Calculated properties

Y$_{3}$CuPbS$_{7}$ [P6$_{3}$] by DFT (PBEsol) -> cell volume per atom 20.8 Å³/atom
Cu$_{2}$CdTiS$_{2}$Se$_{2}$ [C2] by DFT (r2SCAN) -> computed bandgap energy 0.77 eV
Ca$_{3}$InO [Pm-3m] by BEEF-vdW -> DOS within ~0.2 eV of E$_{F}$ 0.673 states/eV per atom
KLiNb$_{2}$O$_{6}$ [R3] by DFT (r2SCAN) -> cell volume per atom 12.5 Å³/atom
InBN$_{2}$ [P-4m2], -0.75% biaxial strain parallel to (110) by DFT (PBEsol) -> E(ε) − E(0) 1.344 meV per atom, mean in-plane normal stress in the tension-positive convention -2.751 GPa
Pb$_{8}$S$_{3}$SeTe$_{4}$ [R-3m] by PET-OMat-S (machine-learned potential) -> arithmetic mean of the Voigt and Reuss shear moduli 21.47 GPa, E$_{Hill}$ 54.80 GPa, elastic stiffness constant C$_{11}$ 68.06 GPa, elastic stiffness constant C$_{12}$ 24.69 GPa, elastic stiffness constant C$_{13}$ 31.30 GPa, elastic stiffness constant C$_{33}$ 56.79 GPa
B3As2N [Cmc21] by DFT (r2SCAN) -> cell volume per atom 10.7 Å³/atom
Mg$_{3}$TiPd$_{4}$ [P4/mmm] by DFT (PBEsol) -> formation energy per atom -0.66 eV per atom
Cu$_{2}$MnTiS$_{2}$Se$_{2}$ [Fmm2] by DFT (r2SCAN) (remark: not the ground state) -> lowest zone-centre optic mode frequency (negative when imaginary) 56.07 cm⁻¹
Ag3AuS2 [R32] by DFT (r2SCAN) -> effective mass of electrons 0.51 m_0
Mg$_{4}$LaCd [P4/mmm] by PET-OMAD-S (machine-learned potential) -> cell volume per atom 23.9 Å³/atom
Ba$_{3}$As$_{2}$P [P-62m] by DFT (PBEsol) -> cell volume per atom 33.8 Å³/atom
Ba2CN2BrCl [Cm] by DFT (r2SCAN) -> average distance from Br to its 14 nearest neighbors 3.666 Å, average distance from Cl to its 14 nearest neighbors 3.655 Å
IrNiSi$_{4}$ [R-3m] by PET-OMat-S (machine-learned potential) -> arithmetic mean of the Voigt and Reuss shear moduli 33.18 GPa, E$_{Hill}$ 93.01 GPa, elastic stiffness constant C$_{11}$ 195.5 GPa, elastic stiffness constant C$_{12}$ 131.6 GPa, elastic stiffness constant C$_{13}$ 137.4 GPa, elastic stiffness constant C$_{33}$ 213.9 GPa
MgCdTeS [Pm], +1.8% shear, axes [001] and [010] by DFT (r2SCAN) -> lowest zone-centre optic mode frequency (negative when imaginary) 26.11 cm⁻¹
BaSr$_{3}$O$_{4}$ [Pm-3m] by DFT (r2SCAN) (remark: doubtful: two programs disagree under PBEsol) -> total (electronic + ionic) dielectric constant 30.5
ZrGeO$_{4}$ [Pmn2$_{1}$] by HSE06+BSE -> n$_{BSE}$(589 nm) 2.134
CaLuNO [Pmma] by DD-RSH-CAM -> computed bandgap energy 3.23 eV
Zn4SSeTe2 [Cm], -3% uniaxial strain along [010] by DFT (PBEsol) -> lowest zone-centre optic mode frequency (negative when imaginary) 44.65 cm⁻¹
AuAg [P-6m2] by DFT (r2SCAN) -> bulk modulus K 127 GPa
Ga$_{2}$Al$_{4}$N$_{5}$P [P3m1], (11-20) biaxial strain, ε$_{∥}$ = +2.25%, ε$_{⊥}$ = 0 by DFT (r2SCAN) -> DOS within ~0.4 eV of E$_{F}$ 0.044 states/eV per atom, E(ε) − E(0) 15.18 meV per atom, mean in-plane normal stress in the tension-positive convention 8.593 GPa
Sc$_{2}$HfCdC [P4/mmm] by LDA (VWN) -> computed bandgap energy 0.00 eV
NbZr$_{3}$ [Pmm2] by DFT (PBEsol) -> cell volume per atom 20.9 Å³/atom
OsSi4P4 [P1] by optB88-vdW -> computed bandgap energy 1.43 eV